## PdTe5 (C2/m), +2% biaxial strain in the (001) plane, other dimensions held
DFT (PBEsol) results
remark: doubtful: it relaxed to a cell whose proportions differ from the given one's by over 8%
reflectance at 589 nm: 77.68 %
refractive index at 589 nm: 1.995
extinction coefficient at 589 nm: 5.176
refractive index at 193 nm: 1.603
extinction coefficient at 193 nm: 1.579

## K₂ZrTaC₆ (#225)
rSCAN results
remark: doubtful
density of states within about 0.2 eV of the Fermi level: 0.612 states/eV per atom

## TaP (#109)
mBEEF results
volume: 15.3 Å³ per atom

## Ba2ZrGeO6 (P4/mmm)
SevenNet-0 (machine-learned potential) results
volume: 13.9 Å³ per atom